Simulation summary

* [Cu(C₂H₃N)(H₂O)₅]²⁺(aq), octahedral, doublet, ligand bound by 1 N; ligand, in any protonation state: acetonitrile: ωB97M-V/SMD//B3LYP-D4 with no outer waters partial charge on Cu from IAO population analysis 1.47 e, intrinsic atomic orbital charge on the acetonitrile ligand 0.14 e, IAO charge per coordinated H2O (avg.) 0.08 e, most positive H atomic charge (IAO) 0.441 e, electron spin population at the copper centre 0.80
* TiN/RuAl(110) interface with a thin melt-quenched TiN layer on CsCl-type RuAl, overlayer of 44 atoms/nm², configurational average (n = 2), 101 Å² surface supercell: LAK + Boltzmann transport (remark: the same calculation in r2SCAN missed its lab check on pure metals; a learned potential made the layer; so thin a layer can crystallize, which makes the result depend on the cell) drift-momentum loss fraction 1 − p on electron scattering (specular = 0) 0.586, (ρ_film − ρ0)·t/2 for a thick film with two identical surfaces, averaged over current directions 6.42 μΩ cm nm, thickness-normalised excess resistivity Δρ·d for one surface of a thick film, current in the [001] direction 2.79 μΩ cm nm, thickness-normalised excess resistivity Δρ·d for one surface of a thick film, current in the [11̄0] direction 10.06 μΩ cm nm